a-InGaZnO4 at a low density of 5.24 g/cm³, Ga atom (neighbours O at 1.82, 1.84, 1.87 and 1.89 Å; nearest metal Zn at 3.11 Å), defect-free, melt-quenched sample 7
functional: DFT (r2SCAN)
remark: not checked against measurements; a learned potential made the glass
Ga 1s XPS binding energy shift (initial-state approximation) referenced to the mean of all Ga sites in the defect-free film: 0.08 eV